Relaxed structures from a DFT study of Zn on Al's site at the Al core of the 30° Shockley partial in AlSb (F-43m)

They can include metastable forms and reference structures, such as a clean host or a free molecule. Learned potentials proposed many of the starting structures, and made any amorphous part.

The defect in the dipole's cell (Al287Sb288Zn, charge -1), relaxed in r2SCAN:
576
Lattice="23.3494 -21.4254 1.0394 22.1577 21.4254 -0.9375 0 0 17.4789" pbc="T T T"
Sb 13.61 10.252 -0.399
Al 16.152 11.133 -0.262
Al 31.294 11.138 -0.33
Sb 18.73 6.686 -0.211
Sb 26.309 6.669 -0.179
Al 21.259 7.565 -0.176
Al 28.824 7.553 -0.238
Sb 21.229 10.239 -0.19
Sb 28.789 10.226 -0.242
Al 23.754 11.124 -0.185
Sb 16.182 13.815 -0.234
Al 18.721 14.701 -0.156
Al 26.274 14.69 -0.18
Al 18.801 4.013 -0.139
Al 26.384 3.996 -0.119
Sb 23.755 13.8 -0.146
Sb 18.791 17.377 -0.063
Sb 26.299 17.365 -0.096
Al 24 0.433 0.04
Al 16.576 0.456 0.047
Al 21.329 18.287 -0.036
Sb 14.12 -0.49 0.136
Al 14.146 -3.172 0.299
Al 29.266 -3.116 0.253
Sb 31.905 -7.562 0.422
Sb 34.461 -3.91 0.416
Al 11.688 -6.87 0.5
Al 34.435 -6.615 0.524
Sb 11.714 -4.24 0.507
Sb 9.137 -7.632 0.642
Al 6.645 -3.149 0.772
Al 37.021 -3.065 0.911
Sb 6.698 -0.457 0.932
Al 4.25 0.491 1.045
Sb 44.901 -0.459 1.166
Al 42.401 0.453 1.233
Sb 4.607 3.146 1.319
Sb 37.193 -0.406 1.369
Al 7.174 4.018 1.395
Sb 7.234 6.696 1.494
Al 37.578 4.08 1.616
Sb 37.619 6.741 1.656
Al 9.784 7.551 1.702
Sb 12.44 3.074 1.826
Sb 35.071 3.257 1.809
Al 32.586 7.618 1.804
Sb 32.567 10.279 1.831
Al 12.339 11.173 1.761
Sb 14.91 6.684 1.868
Sb 30.093 6.678 1.938
Sb 17.429 10.248 1.936
Sb 10.438 -0.671 1.996
Al 14.968 4.006 1.952
Al 30.158 4.002 2.003
Sb 22.525 6.673 2.017
Al 17.447 7.571 1.96
Al 25.047 7.557 2.007
Sb 25.012 10.23 1.996
Al 19.963 11.132 1.992
Al 27.531 11.114 1.951
Sb 19.978 13.809 2.032
Sb 27.521 13.785 1.987
Al 22.506 14.701 2.05
Sb 32.74 -0.454 2.119
Sb 20.075 3.116 2.069
Sb 27.652 3.107 2.069
Al 22.598 3.999 2.081
Sb 22.56 17.376 2.142
Al 25.084 18.284 2.117
Sb 25.301 -0.459 2.219
Al 20.239 0.447 2.244
Al 27.812 0.434 2.18
Sb 17.732 -0.452 2.292
Al 12.823 0.447 2.253
Sb 20.404 -18.294 2.395
Al 22.922 -17.373 2.358
Sb 22.997 -14.703 2.432
Al 23.01 -6.692 2.417
Sb 22.926 -4.014 2.379
Al 17.884 -3.127 2.402
Al 25.447 -3.132 2.377
Al 17.973 -13.803 2.502
Al 25.524 -13.786 2.461
Sb 17.976 -11.133 2.536
Sb 25.531 -11.131 2.451
Al 20.503 -10.266 2.452
Al 28.046 -10.277 2.538
Sb 20.483 -7.584 2.464
Sb 28.063 -7.591 2.491
Al 15.427 -6.711 2.548
Sb 15.381 -4.034 2.499
Sb 30.562 -4.015 2.479
Al 33.085 -3.079 2.532
Al 30.589 -6.695 2.58
Al 10.402 -3.285 2.619
Al 35.054 0.718 2.62
Sb 33.162 -11.178 2.689
Al 12.937 -10.291 2.674
Sb 12.924 -7.627 2.71
Sb 35.713 -7.555 2.741
Al 7.875 -6.758 2.841
Sb 7.887 -4.093 2.905
Al 38.262 -6.699 2.98
Al 8.164 0.459 3.001
Sb 38.324 -4.021 3.07
Al 40.886 -3.14 3.17
Sb 3.081 -0.46 3.237
Al 0.589 0.464 3.301
Sb 41.152 -0.471 3.398
Al 38.654 0.402 3.504
Sb 8.501 3.084 3.562
Sb 38.804 3.103 3.75
Al 11.078 3.913 3.943
Sb 11.074 6.617 3.916
Al 36.367 7.609 3.861
Al 33.867 4.177 4.005
Sb 33.827 6.817 3.996
Al 13.608 7.555 4.029
Sb 13.611 10.25 3.971
Al 31.309 11.137 4.036
Al 28.832 7.566 4.128
Sb 28.796 10.239 4.126
Al 16.15 11.139 4.109
Sb 16.172 13.823 4.14
Sb 16.256 3.113 4.178
Sb 31.424 3.105 4.176
Al 18.791 4.002 4.235
Al 26.386 3.997 4.248
Sb 18.723 6.678 4.16
Sb 26.318 6.672 4.188
Al 21.254 7.562 4.195
Sb 21.23 10.238 4.178
Al 23.756 11.127 4.184
Sb 23.766 13.804 4.222
Al 18.712 14.702 4.219
Al 26.288 14.697 4.189
Al 31.517 0.408 4.328
Sb 23.874 3.109 4.275
Sb 18.772 17.378 4.319
Sb 26.342 17.376 4.27
Al 21.308 18.285 4.34
Sb 21.534 -0.451 4.418
Sb 29.018 -0.464 4.41
Al 16.41 0.448 4.444
Al 24.04 0.437 4.395
Sb 24.166 -18.286 4.536
Al 19.148 -17.393 4.595
Al 26.704 -17.382 4.556
Sb 26.781 -14.713 4.64
Al 21.738 -13.813 4.625
Al 24.298 -10.273 4.638
Sb 24.253 -7.589 4.632
Al 19.22 -6.699 4.643
Sb 19.153 -4.023 4.585
Sb 26.726 -4.029 4.586
Al 21.663 -3.124 4.55
Al 29.25 -3.128 4.628
Sb 13.88 -0.471 4.562
Sb 19.218 -14.715 4.671
Al 29.316 -13.821 4.711
Sb 21.757 -11.138 4.655
Sb 29.363 -11.14 4.728
Al 16.72 -10.258 4.728
Sb 16.702 -7.587 4.719
Al 26.78 -6.708 4.662
Al 14.103 -3.142 4.673
Sb 14.212 -11.16 4.829
Sb 31.913 -7.558 4.789
Sb 34.482 -3.907 4.781
Al 31.897 -10.255 4.852
Al 11.629 -6.698 4.877
Al 34.445 -6.614 4.89
Sb 11.593 -4 4.891
Sb 9.131 -7.619 5.011
Al 6.71 -3.157 5.136
Sb 6.978 -0.475 5.241
Al 35.115 0.718 5.234
Al 37.064 -3.098 5.259
Al 4.448 0.454 5.377
Sb 44.821 -0.459 5.561
Al 42.323 0.455 5.639
Sb 37.431 -0.472 5.716
Sb 4.642 3.123 5.681
Al 7.196 4.004 5.745
Sb 7.25 6.685 5.852
Al 37.607 4.083 5.955
Sb 37.631 6.745 6.024
Sb 35.116 3.235 6.133
Al 9.795 7.549 6.065
Al 12.344 11.175 6.131
Sb 12.4 3.047 6.218
Sb 14.899 6.665 6.242
Al 32.579 7.627 6.207
Sb 32.564 10.286 6.215
Al 14.946 3.981 6.331
Al 30.146 4.005 6.341
Sb 30.086 6.682 6.308
Al 17.438 7.561 6.329
Sb 17.427 10.24 6.302
Al 27.529 11.109 6.322
Sb 20.081 3.117 6.436
Sb 27.642 3.106 6.439
Al 22.603 3.999 6.45
Sb 22.528 6.672 6.385
Al 25.049 7.555 6.373
Sb 25.011 10.228 6.365
Al 19.961 11.126 6.36
Sb 19.981 13.803 6.397
Sb 27.516 13.779 6.363
Al 22.509 14.699 6.414
Sb 32.959 -0.393 6.471
Sb 22.568 17.375 6.5
Al 25.092 18.287 6.471
Sb 17.761 -0.458 6.594
Sb 25.269 -0.466 6.61
Al 20.261 0.447 6.577
Al 27.768 0.431 6.581
Al 22.911 -17.382 6.731
Sb 20.386 -18.292 6.769
Sb 22.988 -14.708 6.809
Al 25.518 -13.812 6.822
Al 20.505 -10.253 6.848
Sb 20.471 -7.577 6.84
Al 22.996 -6.699 6.814
Sb 15.382 -4.04 6.84
Sb 22.923 -4.022 6.751
Sb 30.587 -3.992 6.843
Al 17.884 -3.131 6.757
Al 25.444 -3.138 6.752
Al 12.667 0.428 6.805
Al 17.983 -13.801 6.87
Sb 17.982 -11.131 6.906
Sb 25.545 -11.137 6.851
Al 28.08 -10.257 6.901
Sb 28.078 -7.575 6.867
Al 15.431 -6.715 6.904
Al 30.612 -6.677 6.948
Al 33.117 -3.044 6.889
Al 12.935 -10.294 7.011
Sb 12.927 -7.632 7.005
Sb 33.171 -11.18 7.059
Sb 35.711 -7.552 7.114
Al 7.869 -6.769 7.22
Al 10.376 -3.281 7.194
Sb 7.865 -4.108 7.312
Al 38.256 -6.694 7.362
Sb 38.305 -4.013 7.469
Sb 3.125 -0.455 7.53
Al 40.865 -3.13 7.553
Al 0.628 0.463 7.617
Al 8.004 0.485 7.557
Sb 10.372 -0.664 7.81
Sb 41.059 -0.454 7.821
Al 38.552 0.477 7.964
Sb 8.465 3.112 7.954
Sb 38.787 3.151 8.135
Al 36.365 7.616 8.227
Al 11.057 3.927 8.326
Al 33.867 4.056 8.347
Sb 11.067 6.626 8.29
Sb 13.615 10.252 8.34
Sb 33.854 6.728 8.354
Al 13.605 7.557 8.399
Al 31.292 11.138 8.409
Sb 16.276 3.114 8.545
Sb 31.39 3.133 8.533
Sb 18.729 6.687 8.528
Al 28.823 7.552 8.501
Sb 21.229 10.24 8.549
Sb 28.788 10.225 8.498
Al 16.155 11.134 8.477
Sb 16.183 13.815 8.506
Al 31.604 0.469 8.615
Sb 23.869 3.104 8.648
Al 18.8 4.014 8.601
Al 26.383 3.994 8.621
Sb 26.308 6.667 8.561
Al 21.259 7.565 8.563
Al 23.754 11.124 8.554
Sb 23.755 13.8 8.594
Al 18.722 14.701 8.584
Al 26.273 14.689 8.56
Sb 26.299 17.364 8.644
Sb 29.096 -0.454 8.745
Sb 18.791 17.377 8.677
Al 21.329 18.287 8.703
Sb 21.488 -0.456 8.798
Al 24 0.43 8.779
Al 16.575 0.456 8.787
Sb 24.176 -18.287 8.898
Al 26.714 -17.386 8.908
Al 21.65 -3.129 8.923
Sb 14.119 -0.489 8.875
Al 19.148 -17.389 8.976
Sb 19.216 -14.712 9.046
Sb 26.786 -14.712 9.001
Al 21.737 -13.817 9.007
Sb 21.756 -11.141 9.037
Al 24.285 -10.258 9.035
Sb 24.263 -7.58 9.013
Al 19.203 -6.695 9.025
Al 26.793 -6.698 9.039
Sb 19.134 -4.018 8.957
Sb 26.738 -4.02 8.956
Al 14.145 -3.172 9.039
Al 29.266 -3.122 8.993
Al 29.327 -13.835 9.072
Sb 29.361 -11.15 9.096
Al 16.714 -10.257 9.1
Sb 16.684 -7.583 9.092
Sb 14.193 -11.138 9.197
Al 31.898 -10.258 9.218
Sb 31.909 -7.561 9.162
Al 11.687 -6.87 9.239
Sb 11.713 -4.24 9.247
Sb 34.463 -3.909 9.156
Al 34.44 -6.614 9.263
Sb 9.136 -7.632 9.381
Al 6.645 -3.151 9.512
Al 37.023 -3.064 9.65
Sb 6.699 -0.459 9.671
Al 4.251 0.485 9.783
Sb 44.901 -0.459 9.906
Al 42.401 0.453 9.972
Sb 37.195 -0.404 10.107
Sb 4.611 3.139 10.059
Al 7.177 4.013 10.133
Sb 7.239 6.691 10.235
Al 37.58 4.081 10.356
Sb 37.622 6.743 10.395
Al 9.789 7.55 10.441
Sb 35.072 3.258 10.548
Al 32.586 7.617 10.543
Al 12.344 11.173 10.5
Sb 12.441 3.073 10.566
Sb 14.911 6.684 10.608
Sb 32.566 10.278 10.569
Sb 10.438 -0.671 10.736
Al 14.968 4.006 10.693
Al 30.157 4 10.743
Sb 30.093 6.677 10.677
Al 17.447 7.571 10.7
Al 25.046 7.556 10.746
Sb 17.43 10.249 10.676
Sb 25.012 10.23 10.735
Al 19.963 11.132 10.732
Al 27.53 11.113 10.691
Sb 27.521 13.785 10.727
Sb 20.075 3.116 10.807
Sb 27.651 3.105 10.808
Al 22.598 3.999 10.82
Sb 22.525 6.672 10.756
Sb 19.978 13.809 10.772
Al 22.506 14.701 10.789
Sb 32.74 -0.453 10.858
Al 27.811 0.431 10.92
Sb 22.56 17.377 10.882
Al 25.084 18.284 10.857
Sb 17.732 -0.452 11.031
Sb 25.3 -0.462 10.959
Al 12.823 0.447 10.993
Al 20.239 0.446 10.982
Sb 20.403 -18.294 11.136
Al 22.923 -17.383 11.099
Sb 22.928 -4.02 11.116
Al 17.882 -3.127 11.145
Al 25.45 -3.135 11.123
Sb 22.993 -14.71 11.184
Al 17.977 -13.803 11.248
Al 25.524 -13.82 11.194
Sb 25.544 -11.145 11.223
Al 20.504 -10.253 11.233
Sb 20.474 -7.578 11.208
Sb 28.068 -7.586 11.243
Al 22.998 -6.697 11.198
Sb 15.379 -4.034 11.238
Sb 30.561 -4.014 11.221
Sb 17.981 -11.133 11.274
Al 28.077 -10.266 11.272
Al 15.426 -6.71 11.29
Al 30.599 -6.693 11.322
Al 33.087 -3.078 11.272
Sb 33.17 -11.179 11.429
Al 12.935 -10.291 11.413
Sb 12.923 -7.627 11.449
Al 10.401 -3.285 11.359
Al 35.055 0.719 11.358
Sb 35.715 -7.554 11.481
Al 7.874 -6.758 11.581
Sb 7.887 -4.093 11.645
Al 38.263 -6.699 11.72
Al 8.164 0.458 11.741
Sb 38.324 -4.02 11.81
Al 40.886 -3.139 11.91
Sb 3.081 -0.46 11.977
Al 0.589 0.464 12.041
Sb 41.152 -0.471 12.138
Al 38.655 0.403 12.243
Sb 8.501 3.084 12.303
Sb 38.804 3.103 12.49
Al 36.367 7.609 12.6
Al 11.077 3.913 12.683
Al 33.867 4.178 12.744
Sb 11.074 6.617 12.657
Sb 33.827 6.817 12.734
Sb 13.611 10.251 12.712
Al 13.607 7.555 12.769
Al 16.15 11.139 12.849
Al 31.309 11.137 12.775
Sb 16.256 3.113 12.918
Sb 31.424 3.105 12.915
Sb 18.723 6.677 12.9
Sb 26.318 6.672 12.927
Al 21.254 7.562 12.935
Al 28.832 7.566 12.867
Sb 21.23 10.238 12.918
Sb 28.796 10.239 12.865
Al 23.756 11.127 12.924
Sb 16.172 13.823 12.88
Al 26.288 14.698 12.929
Sb 23.874 3.108 13.014
Al 18.791 4.002 12.974
Al 26.386 3.997 12.987
Sb 23.766 13.805 12.962
Al 18.712 14.703 12.959
Sb 26.342 17.377 13.01
Al 24.04 0.437 13.136
Al 31.518 0.408 13.068
Sb 18.772 17.379 13.059
Al 21.308 18.286 13.08
Sb 21.535 -0.452 13.154
Sb 29.018 -0.463 13.151
Al 16.41 0.448 13.185
Sb 24.166 -18.286 13.28
Al 19.148 -17.393 13.339
Al 26.704 -17.382 13.29
Sb 19.153 -4.023 13.325
Sb 26.726 -4.029 13.331
Al 21.663 -3.125 13.293
Sb 13.88 -0.471 13.302
Sb 19.218 -14.715 13.416
Sb 26.781 -14.713 13.381
Al 21.739 -13.813 13.383
Al 29.316 -13.821 13.447
Sb 21.757 -11.138 13.417
Al 24.298 -10.272 13.429
Sb 24.253 -7.588 13.394
Al 19.22 -6.699 13.402
Al 26.781 -6.708 13.419
Al 14.103 -3.142 13.414
Al 29.25 -3.128 13.371
Sb 29.362 -11.14 13.469
Al 16.72 -10.258 13.471
Sb 16.702 -7.587 13.459
Sb 31.913 -7.558 13.532
Sb 34.481 -3.907 13.52
Sb 14.212 -11.16 13.565
Al 31.897 -10.254 13.586
Al 11.629 -6.698 13.617
Al 34.445 -6.613 13.63
Sb 11.593 -4 13.631
Sb 9.131 -7.619 13.75
Al 6.71 -3.155 13.876
Al 37.063 -3.098 13.999
Sb 6.976 -0.473 13.981
Al 35.114 0.717 13.973
Al 4.447 0.46 14.116
Sb 44.821 -0.459 14.302
Al 42.323 0.456 14.379
Sb 4.637 3.13 14.421
Sb 37.43 -0.473 14.454
Al 7.193 4.008 14.484
Sb 7.244 6.689 14.593
Al 37.605 4.082 14.695
Sb 37.628 6.743 14.764
Al 9.789 7.551 14.804
Sb 35.115 3.235 14.872
Al 32.58 7.628 14.946
Al 12.338 11.175 14.87
Sb 12.399 3.048 14.959
Sb 14.898 6.665 14.982
Sb 30.087 6.683 15.046
Sb 17.426 10.24 15.042
Sb 32.565 10.286 14.953
Al 14.945 3.981 15.071
Al 30.147 4.007 15.08
Sb 22.528 6.673 15.124
Al 17.437 7.56 15.069
Al 25.049 7.555 15.112
Sb 25.011 10.228 15.104
Al 19.961 11.126 15.1
Al 27.53 11.109 15.062
Sb 19.981 13.803 15.136
Sb 27.516 13.78 15.102
Sb 32.959 -0.393 15.211
Sb 20.082 3.116 15.175
Sb 27.643 3.108 15.178
Al 22.603 3.999 15.189
Al 22.509 14.7 15.154
Sb 22.568 17.376 15.24
Al 25.092 18.29 15.211
Sb 17.762 -0.458 15.333
Sb 25.27 -0.462 15.35
Al 20.262 0.446 15.316
Al 27.769 0.434 15.322
Sb 20.387 -18.293 15.511
Al 22.91 -17.372 15.473
Sb 22.922 -4.017 15.488
Al 17.886 -3.131 15.499
Al 25.442 -3.134 15.498
Al 12.667 0.429 15.545
Sb 22.991 -14.702 15.561
Al 17.98 -13.799 15.616
Al 25.518 -13.778 15.555
Sb 17.978 -11.13 15.644
Sb 25.528 -11.126 15.624
Al 20.506 -10.264 15.629
Al 28.047 -10.268 15.633
Sb 20.482 -7.583 15.584
Sb 28.072 -7.58 15.618
Al 15.433 -6.716 15.645
Al 23.009 -6.693 15.595
Sb 15.383 -4.04 15.579
Sb 30.586 -3.992 15.585
Al 33.116 -3.044 15.628
Al 12.936 -10.294 15.749
Sb 12.927 -7.632 15.744
Al 30.602 -6.679 15.689
Sb 33.164 -11.178 15.798
Sb 35.709 -7.553 15.854
Al 10.376 -3.28 15.934
Al 7.869 -6.768 15.96
Al 38.255 -6.694 16.102
Sb 7.865 -4.107 16.052
Sb 38.304 -4.013 16.208
Al 40.864 -3.13 16.293
Sb 3.125 -0.452 16.269
Al 8.004 0.488 16.297
Al 0.627 0.468 16.356
Sb 10.371 -0.663 16.549
Sb 41.058 -0.454 16.561
Al 38.55 0.474 16.704
Sb 8.462 3.116 16.694
Sb 38.784 3.146 16.875
Sb 11.063 6.628 17.029
Al 36.364 7.616 16.967
Al 11.054 3.929 17.065
Al 33.868 4.058 17.087
Sb 33.853 6.729 17.093
Al 13.602 7.558 17.139
Sb 16.277 3.114 17.284
Sb 31.391 3.136 17.273
Al 31.607 0.473 17.354
Sb 23.87 3.106 17.387
Sb 21.488 -0.452 17.538
Sb 29.1 -0.448 17.484
Sb 24.175 -18.284 17.637
Al 26.71 -17.371 17.648
Al 19.142 -17.391 17.716
Sb 26.774 -14.7 17.74
Al 21.721 -13.784 17.747
Sb 19.137 -4.019 17.696
Sb 26.745 -4.013 17.695
Al 21.652 -3.125 17.662
Sb 19.212 -14.72 17.786
Al 29.314 -13.825 17.811
Sb 21.791 -11.132 17.777
Sb 29.346 -11.143 17.835
Al 16.712 -10.259 17.84
Zn 24.279 -10.253 17.775
Sb 16.687 -7.584 17.832
Sb 24.265 -7.616 17.751
Al 19.21 -6.699 17.764
Al 26.756 -6.693 17.778
Sb 14.191 -11.138 17.936
Al 31.882 -10.259 17.956
